According to r²SCAN+U, CsRb2CeF6 (No. 14) has an electron effective mass m* of 0.58 m_0.